DFT results

SnSiGe2 (P-4m2), +2.4% uniaxial strain along [001] by r2SCAN meta-GGA → cell volume per atom 25.0 A^3/atom
scheelite-type silver pertechnetate, +2% strain applied along the [001] axis by DFT (PBE) (remark: doubtful) → hole eff. mass (directional harmonic avg.) 2.349 m₀
orthorhombic TiSiO₄ (titanium orthosilicate) (Cmmm, orthorhombic), -0.5% (001) biaxial strain by HSE06 hybrid DFT → calculated Eg (direct) 2.665 eV
HfZrSiGeTe₈, nanosheet, +2% uniaxial strain along the shortest lattice vector by optB88-vdW → ionisation energy 4.44 eV